Calculated properties

AgCr4NiTe8 [F-43m, #216] / PBEsol+DMFT / calculated band gap 0.00 eV
Na3HF2 [Immm, #71], +1.6% uniaxial strain along [001], other dimensions held / r2SCAN / energy relative to the unstrained cell 0.773 meV/atom / uniaxial stress, positive in tension 1.215 GPa
GeSi5C6 [P-4m2] / TASK / calculated smallest direct gap 2.011 eV
YAlF6 [Fm-3m, #225], +3% biaxial strain in the (001) plane, other dimensions held / mBEEF / calculated smallest direct gap 7.564 eV
CaMgAu2Al [I-4m2, #119] / BEEF-vdW / lowest optical phonon at the zone centre (negative if imaginary) 57.82 cm⁻¹
Mo2CoB2 [Immm, #71] / vdW-DF-cx / density of states within about 0.2 eV of the Fermi level 0.540 states/eV per atom
MgHgSeTe [R3m] / HSE06 / calculated smallest direct gap 1.010 eV
ordered Ba0.5Sr0.25Ca0.25 [Cmm2, #35] / HSE06 / density of states within about 0.2 eV of the Fermi level 0.973 states/eV per atom
TaMo7 [Cmmm, #65] / PBEsol / lowest optical phonon at the zone centre (negative if imaginary) 149.3 cm⁻¹ / electron-phonon coupling constant λ 0.323 / electrons' mean free path at 300 K 15.46 nm
CaCd2ZnTe4 [R3m, #160] / HISS (remark: without LO-TO splitting) / highest zone-center phonon 228 cm-1
SrMg2Sn2 [I4/mmm, #139] / PET-OMAD-S (machine-learned potential) / shear modulus (Hill average) 19.87 GPa / Young's modulus (Hill average) 50.94 GPa / elastic constant C11 68.07 GPa / elastic constant C12 18.15 GPa / elastic constant C13 26.94 GPa / elastic constant C33 71.47 GPa
LiCuInGaTe4 [I-4, #82] / r2SCAN / hole mass (harmonic mean over directions) 0.344 m_e / highest zone-centre vibration of the computed cell 359.5 cm⁻¹ / energy of mixing from Cu2InGaTe4 and Li2InGaTe4 in the I-4 structure 10.79 meV/atom
ScGaAl2N4 [P-42m, #111] / PBEsol / elastic constant C13 151.5 GPa / elastic constant C33 243.7 GPa / elastic constant C44 109.5 GPa / Poisson's ratio (Hill average) 0.313 / longitudinal speed of sound in a polycrystal 8.393 km/s / transverse speed of sound in a polycrystal 4.377 km/s
Mo2TiSe6 [C2/m, #12] / rVV10 (remark: without LO-TO splitting) / highest zone-center phonon 309 cm-1
ScZrTi2Bi2 [I4mm, #107] / PBEsol (remark: without LO-TO splitting) / highest zone-center phonon 272 cm-1
Mg2Sc2Au3Zn [P-4m2, #115] / r2SCAN / lattice constant a 4.676 Å / lattice constant c 6.640 Å / density 9.092 g/cm³ / mean distance to the nearest neighbour 2.865 Å
La2YInN [P4/mmm, #123] / HSEsol (remark: doubtful: it includes the strain energy of another functional's geometry) / energy of mixing from La3InN and Y3InN in the Pm-3m structure 30.53 meV/atom
NbRuGe [P-6m2, #187] / rev-vdW-DF2 / volume 15.7 Å³/atom
HfNiSi4 [R-3m, #166], on the lattice of TiNiSi4 / PBEsol / Drude plasma energy (mean over directions) 3.404 eV / resistivity times mean free path, ρλ (mean over directions) 22.96 10⁻¹⁶ Ω m² / resistivity times mean free path, ρλ (in the basal plane) 26.93 10⁻¹⁶ Ω m²
BeZn2CdS4 [P-42m, #111] / PBEsol / formation energy -0.81 eV/atom
MoSnS4 [I-4] / SOGGA11-X (remark: doubtful) / calculated band gap 1.07 eV
In3GaTe2SeS [Cm, #8], +2.25% shear strain between [001] and [010] / r²SCAN+D3(BJ) / calculated band gap 0.88 eV
Ba2CN2Br2 [C2/m, #12] / HSE06 / volume 27.0 Å³/atom
ordered In1.5Al0.5O3 [R-3, #148] / PBEsol / shear modulus (Hill average) 72.73 GPa / Young's modulus (Hill average) 191.1 GPa / elastic constant C11 288.4 GPa / elastic constant C12 116.6 GPa / elastic constant C13 123.0 GPa / elastic constant C33 239.4 GPa
PbBi2ZrO6 [R3] / r2SCAN / calculated smallest direct gap 2.815 eV
TiIrAgGa [F-43m, #216] / MACE-MPA-0 (machine-learned potential) / formation energy -0.35 eV/atom
LaZnAl [Imm2, #44], +2% biaxial strain in the (001) plane / r2SCAN (remark: without LO-TO splitting) / highest zone-center phonon 260 cm-1
La2Br4ICl [Amm2, #38] / PBEsol / density 4.890 g/cm³ / mean distance to the nearest neighbour 2.998 Å / lattice constant a 9.168 Å / lattice constant b 4.211 Å / lattice constant c 13.37 Å / mean distance from I to its 2 nearest neighbours 3.148 Å
TaTi3Sb2P2 [P3m1, #156], on the lattice of ZrTi3Sb2P2 / r2SCAN / mean distance to the nearest neighbour 2.572 Å / mean distance from the Ta site to its 3 nearest neighbours 2.491 Å
W2GaP [P4mm, #99] / HSE06 / bulk modulus 186 GPa
Sn4SSe7 [P3m1] / rVV10 / calculated smallest direct gap 0.392 eV
InGeCrF6 [P3, #143], +1.5% uniaxial strain along [11-20] / r²SCAN+rVV10 (remark: doubtful) / largest spin moment on one atom 2.513 μB / energy relative to the unstrained cell 0.558 meV/atom / uniaxial stress, positive in tension 0.748 GPa